First-principles data

AuNa₃Po₂ [R-3c] by DFT-HSE06 → calculated direct band gap 2.20 eV
CaSrNF [F-43m] by DFT-HSE06 → calculated direct band gap 2.63 eV
BiSrCsCl₆ [P312] by DFT-HSE06 → calculated direct band gap 5.12 eV
BeCsBr₃ [P6₃/mmc] by DFT-HSE06 → calculated direct band gap 5.24 eV
RbKGe2I6 [P21] by DFT-HSE06 → calculated direct band gap 3.20 eV
CsCaLaTe3 [Cmcm] by DFT-HSE06 → calculated direct band gap 2.52 eV
HfCaLi₂O₄ [I-4m2] by DFT-HSE06 → calculated direct band gap 5.76 eV, calculated electronic band gap E_g with SOC included 5.57 eV
GeBrF [P2₁] by r2SCAN+rVV10 → calculated direct band gap 3.23 eV